DFT results

monoclinic hafnium oxide in P2_1/c, #14, nearest-neighbor Mg_Hf–C_O pair, charge 0, spin 1, on the O site with 3 Hf at a mean 2.08 Å, about C1 symmetry, nucleus: O with 4 Hf at 2.10 to 2.28 Å, 2.59 Å from the atom with the most spin by HSE06 (remark: the ground state is unsure) -> ¹⁷O A-tensor eigenvalue of smallest magnitude -10.3 MHz, ¹⁷O principal hyperfine coupling constant (middle by magnitude) -10.4 MHz, ¹⁷O HFC principal value Aii (greatest in magnitude) -19.6 MHz, core correction A1c to the ¹⁷O Fermi-contact hyperfine coupling 2.07 MHz